Simulation summary

Cs2BaOs3O12 (space group R-3m, rhombohedral) by r²SCAN => solar absorptivity of the opaque material 74 %, daylight transmittance of a 10 nm film 86 %, hyperbolic window width 0.63 eV, average interband ε₂ between 800 and 2500 nm 3.1
FeGeP6 (space group C2/m, monoclinic) by r²SCAN => solar absorptivity of the opaque material 55 %, daylight transmittance of a 10 nm film 25 %, hyperbolic window width 0.00 eV, average interband ε₂ between 800 and 2500 nm 6.8
Hg2SnGeAs4 (space group I-4, tetragonal) by r²SCAN+rVV10 => solar absorptivity of the opaque material 57 %, daylight transmittance of a 10 nm film 36 %, hyperbolic window width 0.00 eV, average interband ε₂ between 800 and 2500 nm 10
BaPd3S4 (space group Pm-3n, cubic) by r²SCAN => solar absorptivity of the opaque material 58 %, daylight transmittance of a 10 nm film 35 %, average interband ε₂ between 800 and 2500 nm 15
ScPdAs (space group P-62m) by r²SCAN => solar absorptivity of the opaque material 53 %, daylight transmittance of a 10 nm film 23 %, hyperbolic window width 0.00 eV, average interband ε₂ between 800 and 2500 nm 16
MnIn2SbO8 (space group Cmmm, orthorhombic) by r²SCAN+U => solar absorptivity of the opaque material 83 %, daylight transmittance of a 10 nm film 80 %, hyperbolic window width 0.00 eV, average interband ε₂ between 800 and 2500 nm 2.8
Ag2HgSnTe4 (space group I-42m, tetragonal) by r²SCAN+rVV10 => solar absorptivity of the opaque material 67 %, daylight transmittance of a 10 nm film 54 %, hyperbolic window width 0.00 eV, average interband ε₂ between 800 and 2500 nm 6.7
CuPtAsSe2 (space group Cmc2_1, orthorhombic) by r²SCAN => solar absorptivity of the opaque material 54 %, daylight transmittance of a 10 nm film 26 %, hyperbolic window width 0.00 eV, average interband ε₂ between 800 and 2500 nm 15
Hg4TeSeS2 (space group I-42m, tetragonal) by r²SCAN+rVV10 => solar absorptivity of the opaque material 70 %, daylight transmittance of a 10 nm film 47 %, hyperbolic window width 0.00 eV, average interband ε₂ between 800 and 2500 nm 4.1
SrSn2Se4 (space group Cmcm, orthorhombic) by r²SCAN+rVV10 => solar absorptivity of the opaque material 65 %, daylight transmittance of a 10 nm film 48 %, hyperbolic window width 0.00 eV, average interband ε₂ between 800 and 2500 nm 8.8
BaSrCu2As2 (space group P-3m1) by r²SCAN => solar absorptivity of the opaque material 62 %, daylight transmittance of a 10 nm film 30 %, hyperbolic window width 0.00 eV, average interband ε₂ between 800 and 2500 nm 1.3
TiS5 (space group Cmcm) by r²SCAN+rVV10 => solar absorptivity of the opaque material 60 %, daylight transmittance of a 10 nm film 34 %, hyperbolic window width 0.00 eV, average interband ε₂ between 800 and 2500 nm 13